DFT results

r²SCAN on r²SCAN+rVV10 geometries predicts that a surface Hf atom (bonded to 8 O; 4.2 Å below the adsorbate-free surface's top heavy atom) beside reacted F2 (split into 2 × F (on Hf)) on (001)-oriented monoclinic HfO₂ after surface hydroxylation (7.6 × 10¹⁴ OH/cm² in bridging sites) (surface concentration Γ = 0.95 nm⁻²) (remark: other products may be lower) has a ground-state q_Bader(Hf) of 2.65 e and a Bader charge of Hf with the core hole (hole charge included) of 2.80 e.